Calculated properties

[DFT (r2SCAN)] Ga₂LaZr₂ (space group I4/mmm): La 5d partial density of states at the Fermi level per eV per La atom = 0.62, La 4f partial density of states at the Fermi level per eV per La atom = 0.078, Zr 4d partial density of states at the Fermi level per eV per Zr atom = 1.03, Ga 4s partial density of states at the Fermi level per eV per Ga atom = 0.013, Ga 4p partial density of states at the Fermi level per eV per Ga atom = 0.38
[r²SCAN+rVV10] Cl₈Ga₂HgSn (space group R-3m): number of electrons in occupied 5d states per Hg atom = 10, centre of gravity of the occupied Hg 5d states with respect to the top of the valence band = -3.67 eV, number of electrons in occupied 4s states per Ga atom = 0.9, centre of gravity of the occupied Ga 4s states with respect to the top of the valence band = -9.45 eV, number of electrons in occupied 4p states per Ga atom = 1.5, number of electrons in occupied 5s states per Sn atom = 2.0
[DFT (r2SCAN)] BGeNi₄ (space group C2/c): volume-normalised absorption cross-section of a small spherical particle in water over 400–700 nm = 21 μm²/μm³, volume-normalised absorption cross-section of a small spherical particle in water over 700–1350 nm = 5.3 μm²/μm³
[DFT (r2SCAN)] Y3Rh2IrIn3 (space group P-62m) (remark: metallic, and in good metals electrons carry most of the heat): K/G = 3.29, speed of sound (longitudinal) = 4.20 km s⁻¹, shear wave velocity = 1.95 km s⁻¹, mean sound speed = 2.20 km s⁻¹, characteristic Debye temperature Θ = 237 K, minimum phonon thermal conductivity = 0.59 W/m-K
[r²SCAN+rVV10] Au₂K₂Te₄Th (space group C2/m): centre of gravity of the occupied Th 5f states with respect to the top of the valence band = -1.69 eV, number of electrons in occupied 5s states per Te atom = 1.8, centre of gravity of the occupied Te 5s states with respect to the top of the valence band = -11.19 eV, number of electrons in occupied 5p states per Te atom = 4.7, centre of gravity of the occupied Te 5p states with respect to the top of the valence band = -2.58 eV
[r²SCAN+U] Li4AlCr3O8 (space group P2/m): dNN(Al–O) = 1.91 Å, dNN(Cr–O) = 1.99 Å, dNN(Li–O) = 2.09 Å
[r²SCAN+U] Na3LiNp2O6 (space group C2/m): dNN(Np–O) = 2.25 Å, dNN(Li–O) = 2.39 Å, dNN(Na–O) = 2.41 Å
[DFT (r2SCAN)] AgAl₂La₃ (space group P4/mmm): imaginary part of the interband dielectric function at 0.5 eV = 27, imaginary part of the interband dielectric function at 0.75 eV = 30, imaginary part of the interband dielectric function at 1 eV = 38, imaginary part of the interband dielectric function at 1.25 eV = 35, imaginary part of the interband dielectric function at 1.5 eV = 38, imaginary part of the interband dielectric function at 2 eV = 21
[DFT (r2SCAN)] SrRhSn5 (space group P4/mmm): imaginary part of the interband dielectric function at 0.5 eV = 73, imaginary part of the interband dielectric function at 0.75 eV = 69, imaginary part of the interband dielectric function at 1 eV = 58, imaginary part of the interband dielectric function at 1.25 eV = 41, imaginary part of the interband dielectric function at 1.5 eV = 34, imaginary part of the interband dielectric function at 2 eV = 25
[r²SCAN+rVV10] AgCl₆NpTl (space group P-31c): net magnetic moment μ = 0.33 μB/atom
[DFT (r2SCAN)] Pd₃Rb₂S₄ (space group Fmmm): effective mass of electrons along the crystallographic a axis = 0.68 m0, effective mass of electrons along the crystallographic c axis = 1.2 m0, electron effective mass along b = 2.0 m0
[r²SCAN+U] Na2InPuI6 (space group R3): mean Bader charge on sodium atoms = 0.87 e, mean Bader charge on indium atoms = 0.67 e, mean Bader charge on plutonium atoms = 1.81 e, mean Bader charge on iodine atoms = -0.70 e
[DFT (r2SCAN)] B₂Mn₂Rh₅Si (space group P4/mbm): mean Bader charge on manganese atoms = 0.98 e, mean Bader charge on rhodium atoms = -0.53 e, mean Bader charge on silicon atoms = 0.71 e, mean Bader charge on boron atoms = 0.00 e
[r²SCAN+rVV10] Fr₃KTe₂ (space group P-4m2): E(VB) − E(VB−1) = 0.05 eV
[DFT (r2SCAN)] B₂MoNb₂Ru₅ (space group P4/mbm): mean atoms-in-molecules (AIM) basin volume for Nb = 13.0 Å^3, mean atoms-in-molecules (AIM) basin volume for Mo = 13.4 Å^3, mean atoms-in-molecules (AIM) basin volume for Ru = 15.4 Å^3, mean atoms-in-molecules (AIM) basin volume for B = 7.1 Å^3
[DFT (r2SCAN)] Au₆CuGa₂ (space group C2/m): volume-normalised absorption cross-section of a small spherical particle in water over 400–700 nm = 20 μm²/μm³, volume-normalised absorption cross-section of a small spherical particle in water over 700–1350 nm = 2.4 μm²/μm³
[r²SCAN+U] Ga₂MnO₄ (space group I-4): paramagnetic Curie temperature θp = -14 K [experiment: Ga2MnO4 (spinel, Fd-3m): Curie-Weiss temperature -128 K (by extrapolation, magnetic susceptibility)]
[DFT (r2SCAN)] Cu₂Rh (space group P-3m1): mean Bader charge on rhodium atoms = -0.20 e, mean Bader charge on copper atoms = 0.10 e
[DFT (r2SCAN)] AlInScZr (space group P4mm): DOS at the Fermi level = 0.70 per eV per atom
[r²SCAN+rVV10] C28H28CuN14 (space group P-1): effective valence band density of states (300 K) = 5.5e+20 cm⁻³, VB1–VB2 splitting in the spin channel of the VBM = 0.03 eV, absolute energy difference between the majority- and minority-spin VBMs = 0.06 eV
[r²SCAN+rVV10] AgSSeSn (space group P4mm): unscreened free-carrier plasma energy ħω_p = 4.96 eV, minimum unscreened plasma energy over polarizations = 1.04 eV, energy of the lowest plasmon mode = 1.97 eV, interband absorption onset energy = 0.49 eV, spectral width of the transmission window above the plasmon = 0.00 eV, solar absorptance at zero transmittance = 53 %
[r²SCAN+U] O₃TiV (space group R-3): mean atoms-in-molecules (AIM) basin volume for Ti = 7.0 Å^3, mean atoms-in-molecules (AIM) basin volume for V = 9.3 Å^3, mean atoms-in-molecules (AIM) basin volume for O = 12.0 Å^3
[DFT (r2SCAN)] Fe₂Mn₄Sb₃ (space group P-4m2): Mn 3d partial density of states at the Fermi level per eV per Mn atom = 0.23, Fe 3d partial density of states at the Fermi level per eV per Fe atom = 0.41, Sb 5s partial density of states at the Fermi level per eV per Sb atom = 0.005, Sb 5p partial density of states at the Fermi level per eV per Sb atom = 0.14
[DFT (r2SCAN)] As₄CrV (space group Cm): number of electrons in occupied 3d states per V atom = 4.0, mean energy of the filled vanadium 3d states measured from the Fermi level = -1.91 eV, number of electrons in occupied 3d states per Cr atom = 5.1, mean energy of the filled chromium 3d states measured from the Fermi level = -2.12 eV, number of electrons in occupied 4s states per As atom = 1.7, mean energy of the filled arsenic 4s states measured from the Fermi level = -11.10 eV